- reactant complex of the gas-phase ligand exchange CoCp2 + AlH3 → CoHCp + AlH2Cp, spin-1/2 state: ωB97X-D3(BJ) d(Co–C) for the bond broken by the reaction 2.09 angstrom, Co–C Mayer BO (bond cleaved in the reaction) 2.18, d(Al–H) for the bond broken by the reaction 1.59 angstrom, Al–H Mayer BO (bond cleaved in the reaction) 0.95, Co–H distance (bond formed in the reaction) 3.48 angstrom, Mayer bond order for the cobalt–hydrogen bond established in the course of the reaction 0.00
- product complex of the gas-phase protolysis CoCp2 + CH3OH → Co(CH3O)Cp + CpH, spin-1/2 state: ωB97X-D3(BJ) d(Co–C) for the bond broken by the reaction 2.11 angstrom, Co–C Mayer BO (bond cleaved in the reaction) 1.07, d(H–O) for the bond broken by the reaction 4.49 angstrom, H–O Mayer BO (bond cleaved in the reaction) 0.00, Co–O distance (bond formed in the reaction) 1.80 angstrom, Mayer bond order for the cobalt–oxygen bond established in the course of the reaction 0.91
- gaseous Co(CO)(NO)(SMe2)⁻, doublet, anion of: carbonyl(dimethyl sulfide)(nitrosyl)cobalt: ωB97X-D3(BJ) distance between the central Co atom and a coordinating C atom 1.751 angstrom, internuclear separation R(Co–N) 1.755 angstrom, internuclear separation R(Co–S) 2.226 angstrom, ∠C–Co–N 150 deg, ∠C–Co–S 102 deg, ∠N–Co–S 108 deg
- gaseous Co(CO)2(NO)(PH3), name: dicarbonyl(nitrosyl)(phosphine)cobalt: ωB97X-D3(BJ) distance between the central Co atom and a coordinating C atom 1.827 angstrom, internuclear separation R(Co–N) 1.684 angstrom, internuclear separation R(Co–P) 2.223 angstrom, C–Co–C angle 102 deg, ∠C–Co–N 119 deg, ∠C–Co–P 101 deg
- the transition state of the gas-phase reaction CoCp(CO)2 + C6H5OH → Co(OC6H5)(CO)2 + CpH, triplet path; second reactant: a molecular model of a phenolic hydroxyl; surface modeled: an oxidised carbon mask, or a resist: ωB97X-D3(BJ) Co-C distance (breaking bond) 2.21 angstrom, MBO of the breaking Co–C bond 0.71, H-O distance (breaking bond) 1.38 angstrom, MBO of the breaking H–O bond 0.27, length of the forming Co–O bond 2.01 angstrom, Co–O Mayer bond order (forming bond) 0.40
- gaseous Co(CO)(NO)(OH2), name: aqua(carbonyl)(nitrosyl)cobalt: ωB97X-D3(BJ) internuclear separation R(Co–C) 1.789 angstrom, internuclear separation R(Co–N) 1.715 angstrom, distance between the central Co atom and a coordinating O atom 2.086 angstrom, ∠C–Co–N 123 deg, ∠C–Co–O 108 deg, ∠N–Co–O 128 deg
- transition state of the gas-phase protolysis CoCp(CO)2 + HCOOH → Co(HCOO)(CO)2 + CpH, on the S = 1 surface: ωB97X-D3(BJ) Co-C distance (breaking bond) 2.28 angstrom, MBO of the breaking Co–C bond 0.95, H-O distance (breaking bond) 1.29 angstrom, MBO of the breaking H–O bond 0.40, length of the forming Co–O bond 2.09 angstrom, Co–O Mayer bond order (forming bond) 0.39
- saddle point for the gas-phase Co(CH2CHCH2)(CO)3 + AlCl3 → CoCl(CO)3 + Al(CH2CHCH2)Cl2 ligand-exchange reaction, singlet channel, step 1 out of 2: ωB97X-V d(Co–C) for the bond broken by the reaction 2.12 angstrom, Co–C Mayer BO (bond cleaved in the reaction) 1.23, d(Al–Cl) for the bond broken by the reaction 2.15 angstrom, Al–Cl Mayer BO (bond cleaved in the reaction) 1.03, Co–Cl distance (bond formed in the reaction) 3.43 angstrom, Mayer bond order for the cobalt–chlorine bond established in the course of the reaction 0.07